At the HSE06 level, interstitial C near the interface of nitrided SiO2 on 4H-SiC(11-20) (2.3 Å into the 4H-SiC from interface 2, bonded to 1 C + 1 N + 1 Si at charge +2, bonded to 4 Si at charge -1) (remark: one site in one model; shallow levels aren't counted; the defect moves or rebonds away from this site; its depth differs with its charge) shows a q(EF = E_VBM), 4H-SiC of 1 e and a q(EF = EC), 4H-SiC of -1 e.